Computed values

Measurements on PbSe (Fm-3m) find a longitudinal speed of sound of 3200 m/s (300 K, ultrasonic pulse-echo), a transverse speed of sound of 1750 m/s (300 K, ultrasonic pulse-echo) and a Debye temperature of 138 K (200 K, calorimetric).
Q: What does PET-MAD-S 1.6 (machine-learned potential) give for rock-salt PbSe [#225]?
A: The polycrystalline P-wave velocity is 3.088 km s⁻¹, the transverse wave speed cT in a polycrystalline solid is 1.651 km s⁻¹ and the θD from elastic constants is 177.5 K.

Q: What does HSE06@PBE give for monoclinic Zr3GeSi2N8 [#6]?
A: The theoretical band gap Eg is 3.35 eV.

Task: estimate the GGA-PBE result for tetragonal HfZrGe2O8 [#82].
Answer: mean atomic volume 10.7 Å³/atom

Task: estimate the GGA-PBE result for Ba2ZrHfO6 [P4/mmm].
Answer: a-axis lattice constant 4.219 angstrom, unit cell dimension c 8.438 angstrom, crystallographic density Dx 7.081 g cm⁻³, mean nearest-neighbor separation 2.278 angstrom and mean nearest-neighbour (NN) distance of zirconium for a coordination number of 6 2.114 angstrom